- the reaction NiCp(NO)(g) + 2 SiH4(g) → NiSi2(s) + 2 C2H2(g) + CO(g) + 3 H2(g) + NH3(g): optB88-vdW//rev-vdW-DF2 (remark: this method missed its lab check, putting depositions too far uphill) electronic reaction energy 1.25 eV, reaction free energy with each gas at 1 bar (200 °C) -1.56 eV, reaction free energy with each gas at 1 bar (300 °C) -2.11 eV, reaction free energy with each gas at 1 bar (400 °C) -2.68 eV
- monoclinic zirconia in P2_1/c, no. 14, H–vacancy defect pair (H(i)–V(O)), charge +1, at a 3-fold site of O, C1 symmetry, local vibrational mode: the highest of 2: RPBE at r2SCAN's lattice (remark: the H fills the vacancy) harmonic wavenumber 1319 cm-1
- reaction Ti(cyclo[CCHCHCHCH])(N(CH3)2)3* → Ti(N(CH3)2)3* + cyclo[CCHCHCHCH]* on N/Ti-terminated TiN(100): optB88-vdW//rev-vdW-DF2 (remark: the same calculation in rev-vdW-DF2 missed its lab check; no saddle, and the path may rise further; the top lies below the separated reactants or products) energy of the proposed path's top above the adsorbed reactant 0.84 eV
- titanium-doped tetragonal-phase Hf0.5Zr0.5O2 (P42/nmc), doping level 6.25% of cation sites, fully relaxed Hf15Zr15Ti2O64 supercell, one special quasi-random structure: r2SCAN+rVV10 density 8.063 g/cm³